Simulation summary

At the rSCAN level, a (10-10)-oriented Y3ZnAl2 surface [P-3m1] (4.4 Å film) shows a work function of 3.33 eV.

At the r2SCAN+SOC level, the (001) surface of WP4 [C2/c] (8.1 Å film) shows a work function of 5.04 eV.

According to CHGNet 0.3.0 (machine-learned potential), a (11-20)-oriented Eu2O2S surface [P-3m1] (7.7 Å film) has a surface energy of 0.67 J/m².

At the DFT-r2SCAN level, calcite-type YbBO3 (remark: 4f levels left out) shows a calculated widest gap near the Fermi level of 6.125 eV and a calculated gap between filled and empty levels of 6.125 eV.

According to DFT-r2SCAN, Mn2Fe3Co6Ge [Immm] has a density of states within about 0.4 eV of the Fermi level of 0.332 states/eV per atom, a spin polarisation near the Fermi level of 30.62 %, a largest spin moment on one atom of 3.375 μB and an energy of mixing from Mn5Co6Ge and Fe5Co6Ge in the Immm structure of -21.00 meV/atom.

At the rVV10 level, a 2D slab of Bi2Sb2S3Te3 [P2/m] (1 layer) shows an energy of formation of -0.20 eV per atom.

At the DD-RSH-CAM level, neutral oxygen at an interstitial site (O(i)) in ScIn2Ga2N5 [R3m] (30-atom cell) shows a calculated widest gap near the Fermi level of 1.989 eV and a calculated gap between filled and empty levels of 1.989 eV.

According to DFT-HSE06, CuSbSF2 [Cmcm] has a density of 4.746 g/cm³, a mean distance to the nearest neighbour of 2.142 Å, a lattice constant a of 3.904 Å, a lattice constant c of 7.151 Å and a mean distance from Sb to its 8 nearest neighbours of 2.561 Å.

According to DFT-PBEsol, the (110) surface of Co2Pt [I4/mmm] (7.4 Å film) has a density of states within about 0.2 eV of the Fermi level of 1.137 states/eV per atom, a spin polarisation near the Fermi level of -61.42 % and a largest spin moment on one atom of 1.940 μB.

According to r2SCAN+SOC, Cu substituting for Ru in Sc3Ru3BP2 [P-62m] (11.1% Cu) has a density of states within about 0.4 eV of the Fermi level of 0.332 states/eV per atom.

At the DFT-PBEsol level, a (001)-oriented Ca2AgN surface [Cmcm] (7.3 Å film) shows a surface energy of 0.68 J/m².

According to DFT-HSE06, a (100)-oriented Ba4Sr2Ca3 surface [C2/m] (9.4 Å film) (remark: doubtful) has a density of states within about 0.2 eV of the Fermi level of 1.295 states/eV per atom.